Simulation summary

Q: What does LDA on r²SCAN+rVV10 geometries give for a free-standing (100) film of 8 cation layers cut from tetragonal (P42/nmc) Hf0.5Zr0.5O2 (indexed on a 3.6 × 3.6 × 5.2 Å cell, Hf and Zr in alternate planes, with 1 × (O replaced by NH) on each face per 37 Å² cell) (remark: not checked against measurements; it may have no barrier to the lower form; only metastable)?
A: The specific surface energy (mean of both faces, relative to the crystal and free NH3 and H2O at 0 K) is 2.1 J/m^2 and the relative energy (references: monoclinic P21/c bulk, free NH$_{3}$ and free H$_{2}$O, 0 K) is 700.4 meV per cation.